Simulation summary

[SevenNet-l3i5 (machine-learned potential)] NaSrRhF6 (space group P312), neutral Cu_i, 27-atom supercell, referenced to the pure elements: formation energy = 2.0 eV
[rVV10] Co2AsTe2 (space group P63/mmc): E_form = -0.2 eV per atom
[r²SCAN] ZrPt5As (space group P4/mmm), Sn substituting for As, 1 in 4: length of lattice vector a = 4.030 Å, c = 7.290 Å, ⟨d⟩ from the doped site to its 8 NNs = 2.652 Å, ΔV/V (per-atom volumes) = 1.669 %
[r2SCAN+SOC] Y4AlS3 (space group Cmmm), Ga_Al, 1 of 4 replaced: near-Fermi-level density of states (DOS, window half-width ≈ 0.4 eV) = 0.338 states/eV per atom
[MS-B86bl] Sc2Zn3Al (space group P63/mmc), (10-10)-oriented surface, 9.1 Å slab: theoretical E_gap = 0.0 eV
[r²SCAN] In2O3 (space group Pbcn), (010)-oriented surface, 8.3 Å slab: E_surf = 1.6 J/m^2
[HSE06] La2NiAl4Ge2 (space group I4/mmm), Y substituting for La, 1 in 8: substitution energy E_sub = 0.0 eV
[r2SCAN+rVV10] RuCo2Ni (space group P3m1), neutral Ru_Co (next to 9 Co and 3 Ni), 36 atoms/cell: near-Fermi-level density of states (DOS, window half-width ≈ 0.4 eV) = 1.049 states/eV per atom, spin polarization near E_F = -28.82 %, largest local magnetic moment (spin contribution) = 1.992 μB
[r²SCAN] Mo2VO6 (space group P42/mnm), (001)-oriented surface, 8.3 Å slab (remark: doubtful: the cell's symmetry or starting geometry may have kept it from a lower structure): geometric slab thickness excluding atomic radii = 7.238 Å, shortest nearest-neighbor distance = 1.855 Å
[vdW-DF-cx] Sr2SiO4 (space group Fddd): theoretical E_gap = 4.1 eV
[HLE17] Na3TeF (space group R-3m), Sb_Te, 1 of 7 replaced: total magnetization of the cell = 0.991 μB, largest local magnetic moment (spin contribution) = 0.307 μB
[r²SCAN] Mg3Y3Au2Ga (space group P-62m): length of lattice vector a = 7.652 Å, c = 4.024 Å
[r²SCAN] Cu2GeSTe2 (space group Cm): volume per atom = 24 Å3/atom
[PBEsol] Cr3Si-type Ti3Pt, Lu_Pt, 1 of 8 replaced: near-Fermi-level density of states (DOS, window half-width ≈ 0.4 eV) = 1.224 states/eV per atom
[r²SCAN] Mo2Ru5 (space group R-3m), Au substituting for Ru (site 3 of 3), 20% Au: length of lattice vector a = 2.742 Å, c = 47.58 Å, ⟨d⟩ from the doped site to its 12 NNs = 2.832 Å, ΔV/V (per-atom volumes) = 4.189 %
[r²SCAN] NbCu4 (space group I4/m): length of lattice vector a = 5.683 Å, c = 3.973 Å, ρ = 8.985 g/cm³, mean distance to the closest neighbouring atom = 2.474 Å, average distance d_avg from Nb to the 12 nearest atoms = 2.653 Å